Simulation summary

amorphous form of InGaZnO₄, O atom (bonded to 1 In, 1 Ga and 2 Zn; 3.68 Å from the defect) at interstitial H (charge +1; as a hydroxyl; nearest metals Zn at 2.5 Å, Zn at 2.5 Å, In at 2.6 Å, In at 2.8 Å and In at 3.1 Å) | LAK on r²SCAN geometries (remark: such values missed their lab check; a learned potential made the glass; includes a lasting rearrangement of the glass) | nuclear quadrupole coupling constant C_Q of ¹⁷O: 3.08 MHz
the reaction RuO(CH3)F3* → RuOF3* + CH3* on Ru(0001) | optB88-vdW//rev-vdW-DF2 (remark: the same calculation in rev-vdW-DF2 missed its lab check; further bonds break past the saddle) | E_a from the adsorbed reactant: 0.51 eV
Ir thermal ALD process IrH(CO)₄/NH₃/H₂ on Ir(111), doses: 10 Pa for 2 s then 100 Pa for 10 s then 100 Pa for 10 s, with 5 s purges | a mean-field microkinetic model on r²SCAN+rVV10//rev-vdW-DF2 (worse than guessing on published processes) (remark: this model missed its lab check; the model has no sink for the precursor's carbon, so any that stays limits growth; self-limited growth) | net growth per cycle (GPC) of Ir at 100 °C: 2.9 atoms/nm²
NH₂(a) → NH(a) + H(a) on the Mo(110) facet | optB88-vdW//rev-vdW-DF2 (remark: not checked against measurements) | Δ_rE for separately adsorbed species: -0.89 eV
diamond cubic Si [Fd-3m], interstitial Si, charge +1, spin 1/2, about C3v symmetry, nucleus: Si with 4 Si at 2.35 to 2.39 Å, 5.19 Å from the atom with the most spin | r²SCAN on HSE06 geometries (remark: this charge is never the stable one; rough, as it's sensitive to the k-mesh; the isotropic part lacks core polarization) | isotropic ²⁹Si hyperfine parameter A_iso: -10.1 MHz | ²⁹Si anisotropic HFCC A_aniso (A∥ = A_iso + 2A_aniso): -1.79 MHz
monoclinic HfO₂, pair made of interstitial hydrogen and the oxygen vacancy, charge -2, at a 4-fold site of O, C1 symmetry, local vibrational mode: the 2nd highest of 3 | RPBE at r²SCAN's lattice | vibrational frequency in the harmonic approximation: 1207 cm^-1
polar orthorhombic ZrO₂ (space group 29) with cation-site La at 6.25% and compensating O vacancies on 1.56% of the O sublattice, relaxed lattice parameters and positions (zero stress), one Zr₃₀La₂O₆₃ SQS, no configurational averaging | r²SCAN+rVV10 (remark: not checked against measurements) | cell length a: 5.300 Å | b: 5.087 Å | lattice parameter c: 5.129 Å
Ag-substituted Ta(110) (one host atom replaced in the top layer) | r²SCAN+rVV10 on rescaled rev-vdW-DF2 geometries (remark: the same calculation in rev-vdW-DF2 missed its lab check on pure metals) | Ag-for-Ta substitution energy vs. solid silver and tantalum: 0.03 eV | segregation energy relative to the equivalent site 4.6 Å below the surface (negative if this site is favored): -0.71 eV
ZrCl₄ adsorbate on the (110) face of chlorinated rutile TiO₂, 2.6 terminal Cl/nm² and 2.6 bridging Cl/nm², undissociated, 0.87 molecules/nm² | r²SCAN+rVV10 | net atoms-in-molecules (Bader) charge on the adsorbate: 0.05 e | vacuum level shift upon adsorption: 0.47 eV
the reaction SiClCH3* → SiCH3* + Cl* on Si-terminated PtSi(011) (axes b < a < c) | RPBE//rev-vdW-DF2 | E_a from the adsorbed reactant: 0.36 eV
α-quartz SiO2 [P3221], vacancy of O next to a vacancy of Si, charge +1, spin 1/2, about C1 symmetry, nucleus: Si with 4 O at 1.57 to 1.90 Å, 1.9 Å from the atom with the most spin | DD-PBE0 on HSE06 geometries (remark: this charge is never the stable one) | Voronoi spin population of the atom: -0.004 electrons
an intermediate of the gas-phase ligand exchange NbBr5 + AlI3 → NbBr4I + AlBrI2, singlet, with both the old and the new bonds | PW6B95-D3(BJ)//ωB97X-D3(BJ) (remark: not checked against measurements) | 298 K enthalpy referenced to the isolated reactants: -98.4 kJ mol⁻¹
amorphous In-Ga-Zn oxide (In:Ga:Zn = 1:1:2), O atom (bonded to 2 Ga and 1 Zn at 1.79 to 1.94 Å), defect-free, quenched sample 1 | LAK on r²SCAN geometries (remark: such values missed their lab check; a learned potential made the glass) | nuclear quadrupole coupling constant C_Q of ¹⁷O: 4.04 MHz
amorphous form of Ga₂O₃, O atom (neighbours Ga at 1.84 Å (which has 4 O), Ga at 1.85 Å (4 O), Ga at 2.09 Å (4 O); 2.84 Å from the defect) at an O vacancy holding one H (charge 0; as H on metal; the missing O was bonded to 3 Ga; nearest metals Ga at 1.8 Å, Ga at 1.8 Å, Ga at 2.5 Å, Ga at 3.1 Å and Ga at 3.4 Å) | HSE06 on r²SCAN geometries (remark: not checked against measurements; a learned potential made the glass; this form is never the stable one in HSE06) | isotropic hyperfine interaction constant of the ¹⁷O nucleus: -94.0 MHz | ¹⁷O hyperfine principal value (smallest in magnitude): -83.0 MHz | principal ¹⁷O hyperfine coupling constant of intermediate magnitude: -84.0 MHz | largest-magnitude principal value of the ¹⁷O hyperfine tensor: -115 MHz
amorphous Al2O3 with 7.2 OH per nm², reaction Hhfac → hfac* + H* (by O-H scission; Hhfac = hexafluoroacetylacetone (enol)), 1.11 nm² cell | ωB97M-V//r²SCAN+rVV10 (remark: not checked against measurements; one patch of a glass that a learned potential made; the path is probably at a poor site; the slab has a lower form) | reaction energy before product desorption, relative to the separated reactants: -1.06 eV
reaction CO2* → CO* + O* on Al/Ni-terminated NiAl(110) precovered with 4.3 CO per nm², supercell area of 0.94 nm² | RPBE//rev-vdW-DF2 (remark: the saddle is mainly another motion than the bond's breaking) | reverse activation barrier from the separately adsorbed products: 1.38 eV | transition-state destabilization relative to the clean surface, both energies referenced to the gas (positive = less stable): -0.15 eV
adsorbed H₂ on Al/Co-terminated CoAl(110) | optB88-vdW//rev-vdW-DF2 (remark: the same calculation in rev-vdW-DF2 missed its lab check; some starts fell apart, so it may be short-lived) | adsorption energy E_ads (negative = bound): -0.05 eV
amorphous Si₃N₄ with 4.3×10¹⁴ cm⁻² NH₂ and 4.3×10¹⁴ cm⁻² NH, reaction PhSH → SPh* + H* (by S-H scission, opening one of the surface's Si-N bonds; PhSH = benzenethiol), 1.16 nm² supercell, gas pressure 10 Pa | transition-state theory on HSE06-D3(BJ)//r²SCAN+rVV10 (remark: r2SCAN+rVV10 missed its lab check on sticking probabilities; a lower path may exist; its edge-sharing tetrahedra may be unusually reactive; one patch of a glass that a learned potential made; the slab has a lower form; with estimated vibrations) | common logarithm of the forward reaction rate coefficient (per second, from the adsorbed state) at 250 °C: 4.5
isolated slab with 6 metal-atom layers built from bulk P42/nmc ZrO₂ in the (001) orientation, indexed with a = 3.6 Å, b = 3.6 Å, c = 5.2 Å, slab cell relaxed in plane, per-area values normalized to the as-cut area, no adsorbates | one-shot HSE06 on r²SCAN+rVV10 orbitals and geometries (remark: not checked against measurements; the film left that phase as it relaxed, and what it became depends on the search) | surface excess energy per unit area relative to the parent crystal, averaged over both sides: 0.841 J/m2 | relative energy with the bulk monoclinic (P21/c) phase set to zero: 322.8 meV per cation
W(110)/a-HfO₂/W(110) (+6.2 O/nm²), Hf atom (bonded to 8 O at 2.09 to 2.38 Å; 3.0 Å into the amorphous HfO2 from the electrode's outer plane) in a stack | r²SCAN ΔSCF (remark: atoms' shifts narrowly missed their lab check; one small model of the interface; the stack has a lower, rebuilt form; a final state screened by an electron from the metal, up to 1 eV under the poorly screened one; the oxide's binding energies are probably too high) | Hf 4f BE shift vs. HfF₄(g) (solid from E_F, gas from E_vac): -8.17 eV
the reaction SiH4* → SiH3* + H* on Rh(111) precovered with 1.3 acac per nm², 1.57 nm² cell, acac: acetylacetonate | rev-vdW-DF2 (remark: this method missed its lab check on clean surfaces' barriers; the path may rise further; only an estimate, as no saddle converged; further bonds break past the saddle) | E_TS − E(gas-phase reactant): -0.17 eV
gaseous YCl3(NCMe)⁻, doublet, anion of: (acetonitrile)trichloroyttrium | ωB97X-D3(BJ) | net atomic charge of yttrium in the Hirshfeld scheme: 0.58 e | per-atom Cl Hirshfeld charge: -0.39 e | Hirshfeld charge on the acetonitrile ligand: -0.43 e | net Hirshfeld spin population at the Y site: 0.09 | Hirshfeld spin population ρ_spin of each Cl: 0.00 | Hirshfeld spin population on the acetonitrile ligand: 0.90
amorphous In-Zn oxide (In:Zn = 2:1), In atom (bonded to 6 O; 3.61 Å from the defect) at interstitial H (charge +1; as a hydroxyl; nearest metals In at 2.6 Å, Zn at 2.6 Å, In at 2.7 Å, In at 3.1 Å and In at 3.2 Å) | r2SCAN meta-GGA (remark: such values missed their lab check, which had only other elements; a learned potential made the glass; includes a lasting rearrangement of the glass) | ¹¹⁵In NMR quadrupolar coupling parameter C_Q: 149 MHz | quadrupolar asymmetry parameter η_Q: 0.44
amorphous In-Ga oxide (In:Ga = 3:1), O atom (bonded to 3 In and 1 Ga; 3.52 Å from the defect) at an O vacancy (charge 0; the missing O was bonded to 1 In and 2 Ga; nearest metals Ga at 2.0 Å, In at 2.0 Å, Ga at 2.7 Å, Ga at 3.2 Å and In at 3.5 Å) | r2SCAN meta-GGA (remark: such values missed their lab check; a learned potential made the glass) | nuclear quadrupole coupling constant C_Q of ¹⁷O: -2.48 MHz | quadrupolar asymmetry parameter η_Q: 0.85
rutile TiO₂ with 2 Ti replaced by In and 2 O by Cl in a supercell of 8 formula units, lowest arrangement found, stress-free, space group Imma, the ideal rutile cell's axes a ≤ b | r²SCAN+rVV10 (remark: this method missed its lab check; undoped rutile TiO2 comes out much too soft) | soft TO mode frequency for E ∥ a: 71 cm^-1 | soft-mode frequency (E ∥ b): 71 cm^-1 | ω_soft (E ∥ c): 214 cm^-1 | soft-mode dielectric strength normalised to the sum over all polar phonons (E ∥ a): 0.73 | relative weight of the soft mode in the phonon part of the permittivity (E ∥ b): 0.73 | soft-mode share of the c-axis lattice permittivity: 0.17
substitutional Si on the Te site in freestanding 2H-MoTe₂ monolayer | rev-vdW-DF2 (remark: a lower bound, as the guest's own compounds aren't counted; not checked against measurements) | neutral dopant formation energy in Mo-rich conditions with diamond-structure Si as the dopant reference: 1.18 eV | neutral dopant formation energy in Te-rich conditions with diamond-structure Si as the dopant reference: 1.44 eV
gas-phase dissociation AlMe3(CO) → AlMe2(CO) + CH3 | B2GP-PLYP-D3(BJ)//ωB97X-D3(BJ) (remark: not checked against measurements) | dissociation energy at 0 K: 2.99 eV
H₂O₂-induced oxidation in water of the Si–Ge linkage in a Si(GeH₃)₂F–GeH₃ cluster representing SiGe, 3 additional explicit water molecules, 1 M etchant, stepwise oxidation | ωB97M-V/C-PCM//B3LYP-D4 (remark: this method missed its lab check; in ωB97M-V/SMD it lies below a neighboring minimum, so is no barrier from that side) | activation free energy ΔG‡ from the isolated reactants to TS1 at 25 °C (H transfer with formation of the Si-O bond): 53.8 kJ mol⁻¹
3C-SiC (F-43m) with Bi on 3.12% of the Si sites (1.5×10²¹ cm⁻³), periodic array of neutral dopants, at the undoped r2SCAN lattice, no spin-orbit coupling | HSE06 on r²SCAN geometries (remark: this method missed its lab check) | calculated doped-minus-undoped band gap difference using the host-like band edges: -0.023 eV
amorphous form of In₂O₃, O atom (bonded to 3 In; 2.37 Å from the defect) at interstitial H (charge -1; as H on metal; nearest metals In at 1.8 Å, In at 2.0 Å, In at 2.5 Å, In at 3.3 Å and In at 3.7 Å) | r2SCAN meta-GGA (remark: such values missed their lab check; a learned potential made the glass; usually not the lowest form at this charge) | nuclear quadrupole coupling constant C_Q of ¹⁷O: 5.74 MHz | quadrupolar asymmetry parameter η_Q: 0.49
the reaction SiClN(C(CH3)(NCH3))(CH3)* → Me-amd* + SiCl* on Sc/Si-terminated ScSi(010) (axes c < a < b), Me-amd: N,N'-dimethylacetamidinate | harmonic transition-state theory on r²SCAN+rVV10//rev-vdW-DF2 (remark: the same calculation in rev-vdW-DF2 missed its lab check on barriers; the program warned about an electronic state; a bond is so stretched that an adsorbate may be little more than its pieces; the barrier may be far too high, as the path may not begin at the reactant's lowest pose; no saddle was found on the path; further bonds break past the saddle) | base-10 logarithm of the per-site reverse rate constant in s⁻¹ at 300 °C and unit coverages: -3.9
TaN [P-6m2], free-standing 0.76 nm thick (10-10) film, 6 atomic layers, unlike faces with the top one Ta-terminated | r2SCAN meta-GGA (remark: this method missed its lab check on elements' work functions) | average work function of the top and bottom surfaces: 5.39 eV